At the HSE06 level, Zn_{Se}⁰ (next to 1 Cd and 3 Mg) in Mg2CdZn2Se5 (space group P1) (relative to the pure elements, supercell of 30 atoms) (remark: doubtful: it includes the strain energy of another functional's geometry) shows an E_form of 5.63 eV.
According to r²SCAN, Si_{Ge}⁰ in TaWGe2Si2 (space group P4/mmm) (relative to the pure elements, supercell of 24 atoms) has an E_form of -0.46 eV.